DFT results

We ran r²SCAN-D4//PBE0-D3(BJ) on the gas-phase reaction Bi(SiH3)Cl2 → BiCl2 + SiH3 (remark: not checked against measurements) and found that its bond dissociation enthalpy at 298 K is 184.6 kJ/mol.
We ran HSE06 on Cr substituting for Mo in free-standing monolayer 2H-MoSe₂ (remark: may be a broken-symmetry spin state; such sites, shapes and spins missed their lab check) and found that its net spin moment (charge +1) is 1 μB, its net spin moment (charge 0) is 0.0 μB, its net spin moment (charge -1) is 1 μB and its net spin moment (charge -2) is 2 μB.
We ran ωB97X-D3(BJ) on gaseous In(CH2SiMe3)Cl2 (name: dichloro(trimethylsilylmethyl)indium) and found that its zero-point energy is 3.832 eV.
We ran r²SCAN+rVV10 on a free-standing (001) film of 6 cation layers cut from brookite (Pbca) TiO2 (indexed on a 9.2 × 5.4 × 5.1 Å cell, at -2% biaxial strain, bare) (remark: not checked against measurements; these methods wrongly put other TiO2 phases below rutile) and found that its energy relative to the bulk rutile (P42/mnm) phase without strain is 355.9 meV per cation and its energy of the equally strained crystal that it was cut from relative to the bulk rutile (P42/mnm) phase without strain is 9.4 meV per cation.
We ran ωB97M-V//ωB97X-D3(BJ) on the reactant complex of the gas-phase abstraction Ru(EtCp)2 + OH → Ru(cyclo[C(CH2CH2)CHCHCHCH])(EtCp) + H2O (multiplicity = 2) (remark: not checked against measurements) and found that its enthalpy at 298 K relative to the separated reactants is -30.1 kJ/mol.
When cementite-type Pd₃P (geometry optimized at the r²SCAN level, axis convention c < a < b) is calculated with r²SCAN + SOC + Boltzmann transport with a constant mean free path (remark: not checked against measurements), the transverse orbital magnetoresistance Δρ/ρ (averaged over three axes, with field times mean free path at 100 T nm) is 2.7 %, the transverse orbital magnetoresistance Δρ/ρ (averaged over three axes, with field times mean free path at 1000 T nm) is 57 %, the longitudinal orbital magnetoresistance Δρ/ρ (averaged over three axes, with field times mean free path at 100 T nm) is 0.81 % and the longitudinal orbital magnetoresistance Δρ/ρ (averaged over three axes, with field times mean free path at 1000 T nm) is 15 %.
When Dy-doped antipolar orthorhombic Pbca Hf₀.₅Zr₀.₅O₂ with 6.25% Dy on the cation sites and 1.56% charge-compensating O vacancies on the O sites (fully relaxed, single Hf₁₅Zr₁₅Dy₂O₆₃ SQS) is calculated with r²SCAN+rVV10, the effective coordination number of O is 3.4 and the mean bond length of O is 2.142 Å.
When the vapor-phase conversion of SiH₂I₂ and Zn(C₂H₅)₂ into SiH₂ICH₂CH₃ and Zn(C₂H₅)I by exchange of ligands is calculated with ωB97M-V//ωB97X-D3(BJ), the Eckart tunneling factor at the highest transition state (100 °C) is 1, the Eckart tunneling factor at the highest transition state (200 °C) is 1, the Eckart tunneling factor at the highest transition state (300 °C) is 1 and the Eckart tunneling factor at the highest transition state (400 °C) is 1.
When a Si dangling bond (backed by three Si, a centre of the Pb family) near the interface of SiO₂ on (110) silicon (0.9 Å into the Si from interface 1, total charge 0, reaction: Si• + NH3 → Si-NH2 + H) is calculated with RPBE (remark: one path at one site in one model; the released atom ends up bonded, not free; an end point may not be fully relaxed; the path dips below its start; not checked against measurements), the reaction energy (final less initial state) is 0.19 eV.
We ran TASK on r²SCAN geometries on InAs (F-43m) with Be on 1.56% of the In sites (2.8×10²⁰ cm⁻³) (periodic array of neutral dopants, at the undoped r2SCAN+rVV10 lattice, no spin-orbit coupling) (remark: not checked against measurements) and found that its number of free holes per dopant is 1.
We ran HSE06 + transition-state theory with r²SCAN prefactors on O-vacancy defect in a-In-Ga-Zn-O of metal composition In:Ga:Zn = 2:1:2 (atomic) (structure 4, 161 atoms per cell) (remark: a learned potential made the glass; not checked against measurements; corrected for the glass's own relaxation) and found that its log10 of the defect's diffusivity in cm²/s (charge +2, at 100 °C) is -20.9, its log10 of the defect's diffusivity in cm²/s (charge +2, at 200 °C) is -16.8, its log10 of the defect's diffusivity in cm²/s (charge +2, at 300 °C) is -14.1 and its log10 of the defect's diffusivity in cm²/s (charge +2, at 400 °C) is -12.2.
When a slab model of the orthorhombic Pca21 ZrO₂ (111) surface (free-standing, 3 cation layers) (polar c axis, bare surfaces) is calculated with r²SCAN+rVV10 (remark: not checked against measurements), the mean bond length in cation layer 1 (counted from the polarization's positive face) is 2.113 Å, the mean bond length in cation layer 2 (counted from the polarization's positive face) is 2.139 Å and the mean bond length in cation layer 3 (counted from the polarization's positive face) is 2.123 Å.
When an O atom (bonded to 3 In and 1 Zn; 3.93 Å from the defect) at an O vacancy (charge +2; the missing O was bonded to 4 In; nearest metals In at 2.2 Å, In at 2.5 Å, In at 2.6 Å, In at 2.6 Å and In at 3.7 Å) in amorphous InGaZnO_x (In/Ga/Zn molar ratio 10/1/1) is calculated with r²SCAN (remark: not checked against measurements; a learned potential made the glass; without the cell's charged background, about 0.2 eV higher per unit of positive charge; with the core hole its sign may differ), the initial-state O 1s binding-energy shift (relative to its element's mean in the defect-free film) is 0.07 eV and the initial-state O 1s binding-energy shift (relative to the same atom without the defect) is 0.15 eV.
We ran rev-vdW-DF2//r²SCAN+rVV10 on SiH₃(NiPr₂) on the 2×1 reconstructed Si(100) surface terminated by one F per dimer atom (molecularly adsorbed at 0.85 per nm²) (remark: not checked against measurements; at best metastable, as a reacted form is lower in r2SCAN+rVV10) and found that its adsorption energy (negative if bound) is -0.49 eV.
We ran rev-vdW-DF2 on Al in place of one Mo atom 4.0 Å below the stepped Mo(321) surface and found that its height of Al above the clean surface's top atoms is -4.03 Å, its displacement of Al from the lattice site is 0.03 Å, its distance from Al to the nearest Mo is 2.73 Å, its Bader charge of Al is 0.96 e and its largest displacement of a host atom is 0.07 Å.
When a Ga atom (bonded to 4 O; 3.30 Å from the defect) at an O vacancy holding two H (charge 0; as two H on metals; the missing O was bonded to 1 In, 1 Ga and 1 Zn; nearest metals Zn at 2.6 Å, In at 2.6 Å, Ga at 2.7 Å, Zn at 2.9 Å and Zn at 3.2 Å) in InGaZnO₄ (amorphous, low density, 5.53 g/cm³) is calculated with LAK on r²SCAN geometries (remark: such values missed their lab check; a learned potential made the glass; the sign means little, as η is near 1), the quadrupole coupling C_Q of ⁷¹Ga is 15.2 MHz.
We ran ωB97X-D3(BJ) on the gas-phase reaction HfCpCl3 + SiH(NH2)3 → HfHCl3 + Si(NH2)3(cyclo[CHCHCHCHCH]) (second reactant: a molecular model of a hydride on nitride; surface modeled: silicon nitride) and found that its reaction entropy at 298 K and 1 bar is 12.0 J/(mol K) and its zero-point contribution to the reaction enthalpy is -9.0 kJ/mol.
We ran r²SCAN + a Boltzmann size-effect model on intermetallic CuAuSn (I4/mmm) ((001) surface orientation, in-plane transport direction orthogonal to [100], no grain boundaries, purely diffuse surface scattering) (remark: not checked against measurements; its bulk resistivity comes from a calculation that missed its lab check) and found that its thin-film resistivity at 295 K (5 nm thick) is 15.2 μΩ cm, its thin-film resistivity at 295 K (10 nm thick) is 12.1 μΩ cm and its thin-film resistivity at 295 K (20 nm thick) is 10.5 μΩ cm.
When the etch step (*CH2)SiF2(CH3) + HF(g) + H2O(g) → *CH3 + H2O(g) + SiF3(CH3)(g) (HF breaking the last Si-C back bond, with H2O as the proton's relay) on OH-covered SiO₂ (101) surface (α-cristobalite model) with 4.9 (Si-O)3Si-OH groups per nm² (surface unit cell of 1.63 nm²) is calculated with r²SCAN+rVV10, the Si-F distance at the transition state (a bond that the reaction forms) is 1.72 Å, the O-H distance at the transition state (a bond that the reaction forms) is 0.99 Å, the C-H distance at the transition state (a bond that the reaction forms) is 1.36 Å, the F-H distance at the transition state (a bond that the reaction breaks) is 1.76 Å, the O-H distance at the transition state (a bond that the reaction breaks) is 1.29 Å and the Si-C distance at the transition state (a bond that the reaction breaks) is 2.01 Å.
We ran ωB97M-V//ωB97X-D3(BJ) on the gas-phase dissociative ionization e⁻ + SnH3(OMe) → SnH2(OMe)⁺ + H + 2 e⁻ (remark: not checked against measurements) and found that its thermochemical threshold energy at 0 K is 10.43 eV.
When the reaction MoOCl4 → MoOCl3* + Cl* at a full inhibitor layer of trimethoxy(propyl)silane (bound by Si(nPr)(OMe)3 → SiC5H13O2* + CH2O* + ½ H2; 2.0 per nm²), less one molecule per cell, on clean tungsten (110) surface (at a gas pressure of 10 Pa, in a 1.48 nm² simulation cell) is calculated with transition-state theory on r²SCAN+rVV10 (remark: not checked against measurements; an unconfirmed saddle; other bonds change too; the product can fall back, so it assumes a further step that takes 1 s; the reference layer relaxed to a lower form; with estimated vibrations), the log10 of the net rate per site in s⁻¹, ignoring competing reactions (250 °C) is 4.1, the log10 of the net rate per site in s⁻¹, ignoring competing reactions (400 °C) is 3.6 and the log10 of the net rate per site in s⁻¹, ignoring competing reactions (550 °C) is 3.0.
When wurtzite GaN doped with 33.3% Y on the cation sites ((0001) film, biaxial strain ε = -2%, one Ga₃₂Y₁₆N₄₈ quasirandom cell, no domain walls) is calculated with LDA (remark: not checked against measurements), the elastic constant C11 is 237 GPa, the elastic constant C12 is 134 GPa, the elastic constant C13 is 131 GPa, the elastic constant C33 is 247 GPa and the elastic constant C44 is 47 GPa.
When the fragmentation SiI₂N(CH₃)₂(a) → N(CH₃)₂(a) + SiI₂(a) on (210)-oriented TiSi with silicon termination (axis convention b < c < a) is calculated with RPBE//rev-vdW-DF2 (remark: the barrier may be too low, as DFT didn't follow the whole path), the activation barrier from the adsorbed reactant is 1.46 eV.
We ran a collision-limit estimate on ωB97M-V//PBE0-D3(BJ) on the gas-phase reaction Hf(OH)(OMe)3 → Hf(OMe)3 + OH (remark: not checked against measurements) and found that its log10 of an upper bound on the high-pressure rate constant in s⁻¹ (200 °C) is -41.0, its log10 of an upper bound on the high-pressure rate constant in s⁻¹ (300 °C) is -30.6 and its log10 of an upper bound on the high-pressure rate constant in s⁻¹ (400 °C) is -23.3.
When perovskite SrTiO₃ with 3 Sr replaced by Y and 3 Ti by Al in a supercell of 8 formula units (stress-free P1 structure, one SQS configuration) is calculated with r²SCAN+rVV10 (remark: not checked against measurements), the share of O in the valence band edge is 0.94 and the share of Ti in the conduction band edge is 0.94.
We ran RPBE on L12 NbRu₃ (remark: not checked against measurements) and found that its electron-phonon coupling constant λ is 0.788, its transport electron-phonon coupling constant λ_tr is 0.757 and its logarithmic average phonon energy ω_log is 16.6 meV.
When the Ga(Zn)–V(Zn) center in wurtzite zinc oxide (charge +1, spin 1, about Cs symmetry, nucleus: O with 3 Zn at 2.00 to 2.01 Å, with the most spin, mean of 2 alike) is calculated with HSE06, the principal ¹⁷O hyperfine value (smallest in size) is 35.9 MHz, the principal ¹⁷O hyperfine value (middle in size) is 36.1 MHz, the principal ¹⁷O hyperfine value (largest in size) is -153 MHz and the core-polarization part of the isotropic ¹⁷O hyperfine coupling is 54.5 MHz.
We ran PBE0-D3(BJ) on the gas-phase reaction cyclo[CH2CH2CH2CHCH] → CpH + H2 (remark: not checked against measurements) and found that its reaction enthalpy at 298 K is 112.1 kJ/mol and its reaction entropy at 298 K and 1 bar is 114 J/(mol K).
We ran rev-vdW-DF2 on adsorption structure of O₂ on unterminated cubic TaN(100), distorted (coverage 0.65 per nm², reacted: split into 2 × O (on Ta), 1 O-O bond opened) (remark: the same calculation in r2SCAN+rVV10 missed its lab check; the thin slab distorts; the surface is metastable, as it has a lower form; other products may be lower) and found that its reactive adsorption energy from the gas (negative if exothermic) is -8.18 eV.
When a free-standing (110) slab of tetragonal (P42/nmc) HfO₂ with 6 cation layers (Miller indices referred to a 3.6 × 3.6 × 5.2 Å cell, clean surface, symmetry-constrained) is calculated with r²SCAN+rVV10 (remark: not checked against measurements; keeps its phase only while its symmetry is held), the surface energy (mean of both faces) is 2.29 J/m2, the energy relative to the bulk monoclinic (P21/c) phase is 746.0 meV per cation, the energy above the lowest structure found for this film is 191 meV per cation and the magnitude of the difference between its faces' vacuum levels is 0.00 eV.
When the reaction SiMe2(tBu)(NMe2) → C8H20NSi* + H* (by C-H scission; SiMe2(tBu)(NMe2) = (tert-butyl)(dimethylamino)dimethylsilane) on clean ruthenium (0001) surface (1.01 nm² surface unit cell) is calculated with RPBE//r²SCAN+rVV10 (remark: not checked against measurements), the reaction energy (from the separated reactants to the adsorbed products, with the surface annealed) is 0.52 eV.
We ran transition-state theory on optB88-vdW//r²SCAN+rVV10 on the reaction Ru(PhEt)(Et-chd·H)* + H2 → RuH(PhEt)* + Et-chd·H2 on Cu2O(100) with 5.6 bridging OH per nm² (a model of copper's native oxide), carrying the product of O-H* + Ru(PhEt)(Et-chd) → O-Ru(PhEt)(Et-chd·H)* (1.43 nm² cell, gas at 10 Pa) (remark: not checked against measurements; a lower path may exist; a spin crossing wasn't calculated; an unconfirmed saddle; its electronic state is in doubt; the path was followed in a higher electronic state; the saddle may be that of another motion; with estimated vibrations) and found that its log10 of the net rate per site in s⁻¹, ignoring competing reactions (150 °C) is -6.5, its log10 of the net rate per site in s⁻¹, ignoring competing reactions (250 °C) is -4.5, its log10 of the net rate per site in s⁻¹, ignoring competing reactions (350 °C) is -3.1 and its log10 of the net rate per site in s⁻¹, ignoring competing reactions (450 °C) is -2.1.